First-principles data

According to rev-vdW-DF2, a slab cut parallel to the (100) plane of GaAuCa (about 8 Å thick, orientation given in the ordered crystal's axes, with barium in place of the outermost calcium) has a density of states within about 0.2 eV of the Fermi energy of 0.601 states/eV per atom. According to HSE06, the Ru2V5(1 0 0) surface (space group C2/m) (9.3-Å-thick slab) has a density of states within about 0.2 eV of the Fermi energy of 0.631 states/eV per atom. At the r²SCAN+rVV10 level, an atomically thin sheet of ScGeTe3 (space group P2_1/m) (2L) shows a density of states within about 0.2 eV of the Fermi energy of 0.360 states/eV per atom. According to HSE06, a (100) film of CrP2 (about 7 Å thick) has a density of states within about 0.2 eV of the Fermi energy of 0.194 states/eV per atom. At the PBEsol level, the SnAuAg(1 1 0) surface (space group F-43m) (9.0-Å-thick slab) (remark: doubtful) shows a density of states within about 0.2 eV of the Fermi energy of 0.283 states/eV per atom. According to r²SCAN+SOC, the Al5Rh4Ru(1 1 0) surface (space group P4/mmm) (8.4-Å-thick slab) has a density of states within about 0.2 eV of the Fermi energy of 0.473 states/eV per atom. According to rev-vdW-DF2, the (10-10) surface of Sr2Cu3Al6 (space group P-62m) (6.7 Å film) (remark: doubtful) has a density of states within about 0.2 eV of the Fermi energy of 0.420 states/eV per atom. According to BEEF-vdW, VZr2N2 (space group C2/m) has a density of states within about 0.2 eV of the Fermi energy of 0.426 states/eV per atom. According to LDA, the NbGeAs(1 0 0) surface (space group P4/nmm) (10.7-Å-thick slab) has a density of states within about 0.2 eV of the Fermi energy of 0.570 states/eV per atom. At the r2SCAN level, the GaPt2SrGe(1 0 0) surface (space group P4/nmm) (8.6-Å-thick slab) shows a density of states within about 0.2 eV of the Fermi energy of 0.525 states/eV per atom. According to PBEsol, Mo4C3 (space group R3m) has a density of states within about 0.2 eV of the Fermi energy of 0.531 states/eV per atom, a G_VRH of 129.6 GPa, a polycrystalline Young's modulus (Hill) of 342.9 GPa, an elastic stiffness coefficient c11 of 510.2 GPa, an elastic stiffness coefficient c12 of 193.5 GPa and an elastic stiffness coefficient c13 of 243.8 GPa. At the WC level, CuAgLa2 (space group P4/mmm) shows a density of states within about 0.2 eV of the Fermi energy of 1.080 states/eV per atom and a mean Fermi velocity ⟨vF⟩ of 3.554 10⁵ m/s. At the PBEsol level, the (010) surface of Ta5Ru6Pt (space group Immm) (10.2 Å film) shows a density of states within about 0.2 eV of the Fermi energy of 0.607 states/eV per atom. According to v2-sregTM, the In2Sc4O(0 0 1) surface (space group I4/mmm) (7.5-Å-thick slab) has a density of states within about 0.2 eV of the Fermi energy of 0.518 states/eV per atom. According to HSE06, the Ti5Sb(0 1 0) surface (space group Cmmm) (13.0-Å-thick slab) has a density of states within about 0.2 eV of the Fermi energy of 0.941 states/eV per atom. According to r2SCAN, the Ga4Co5Mg(1 1 0) surface (space group P4/mmm) (6.1-Å-thick slab) has a density of states within about 0.2 eV of the Fermi energy of 0.495 states/eV per atom, a spin polarization P close to the Fermi level of -29.54 % and a maximum atom-resolved spin moment of 1.578 μ_B. At the HSE06 level, the AlWTaTi(1 1 0) surface (space group P4mm) (6.9-Å-thick slab) shows a density of states within about 0.2 eV of the Fermi energy of 0.516 states/eV per atom. According to r²SCAN+D3(BJ), the Ga2IrO6(0 0 1) surface (space group Pnnm) (12.5-Å-thick slab) has a density of states within about 0.2 eV of the Fermi energy of 0.460 states/eV per atom. At the PBEsol level, the TiTa3C4(1 0 0) surface (space group I4/mmm) (8.8-Å-thick slab) shows a density of states within about 0.2 eV of the Fermi energy of 0.264 states/eV per atom. According to WC, LaTi2Rh2 (space group I4/mmm) has a density of states within about 0.2 eV of the Fermi energy of 0.951 states/eV per atom. At the HSE06 level, the (001) surface of WIr8 (space group I4/mmm) (5.8 Å film) shows a density of states within about 0.2 eV of the Fermi energy of 0.942 states/eV per atom. At the vdW-DF3-opt1 level, a (100) film of MgRh2Zn2 (about 14 Å thick (on the ordered crystal's own axes)) shows a density of states within about 0.2 eV of the Fermi energy of 0.457 states/eV per atom. According to PBEsol, the CoSc2Mg(1 1 0) surface (space group P4/mmm) (8.8-Å-thick slab) has a density of states within about 0.2 eV of the Fermi energy of 0.855 states/eV per atom and a maximum atom-resolved spin moment of 0.000 μ_B. At the LDA level, NiCoRhIr (space group R3m) shows a density of states within about 0.2 eV of the Fermi energy of 1.418 states/eV per atom, a mean Fermi velocity ⟨vF⟩ of 2.851 10⁵ m/s, a spin polarization P close to the Fermi level of -28.70 % and a maximum atom-resolved spin moment of 1.521 μ_B.